| Crystal | Symmetry | Case | Theory | Remark | Work function Φ [eV] | experimental value |
|---|---|---|---|---|---|---|
| FeNaP | No. 129 | (101) surface, film 9.8 angstroms in thickness | WC | doubtful | 3.96 | - |
| Sr2CuSi | R3m | (11-20) surface, 8.3 Å film | MS-B86bl | - | 2.56 | - |
| GaAu5Ba2 | No. 107 | (100) surface, film 16.3 angstroms in thickness | DFT-HSE06 | - | 3.76 | - |
| PdBr3 | No. 12 | 2D form, layer number N = 1 | r2SCAN+D3(BJ) | - | 5.87 | - |
| Ir2PdGa3 | P4/mmm | (101) surface, 11.2 Å film | DFT-PBEsol | - | 4.43 | - |
| WTi2 | No. 139 | (110) surface, film 6.8 angstroms in thickness | DFT-r2SCAN | - | 4.65 | - |
| In2YBa | No. 123 | (110) surface, film 5.5 angstroms in thickness | r2SCAN+SOC | - | 2.96 | - |
| K3ReH6 | Fm-3m | (110) surface, 9.0 Å film | optB88-vdW | - | 1.70 | - |
| MgPd5Al4 | P4/mmm | (101) surface, 8.9 Å film | DFT-HSE06 | - | 4.07 | - |
| BaPdAg2 | R-3m | (11-20) surface, 9.3 Å film | DFT (LDA) | - | 3.33 | - |
| Te | No. 221 | (001) surface, film 6.5 angstroms in thickness | r2SCAN+SOC | - | 4.81 | Te (P3121): work function 4.7 eV (contact potential) |
| Au4Fe | - | (101)-oriented film, ~8 Å thick ({551} of the parent cubic lattice), outermost Au replaced by Hg | DFT-HSE06 | - | 4.51 | - |